Computed values

[TiO(C2H6O2)(H2O)3]²⁺(aq) (distorted octahedral, singlet, ligand bound by 2 alcohol OH, protonated at coordinated alcohol O ×2; ligand, in any protonation state: ethylene glycol) was studied in ωB97M-V/SMD//B3LYP-D4 with no outer waters, where its lowest Wiberg bond order from Ti to the ligand's alcohol OH equals 0.17, its highest Wiberg bond order from Ti to the ligand's alcohol OH equals 0.40, its Ti–oxo bond order (Wiberg) equals 2.12 and its Ti–OH2 Wiberg bond index equals 0.40.